Calculated properties

B3LYP-D4/C-PCM gives the second transition state (TS2) of Si–Sn bond oxidation by H2O2 in water, SiH2(OH)–SnH3 SiGeSn model cluster (3 further explicit waters, etchant at 1 mol/L, multistep oxidation; at this point: 2 H transfers) a distance between the central Si and the leaving Sn of 2.629 angstrom and a magnitude of the imaginary vibrational frequency of 460 cm^-1.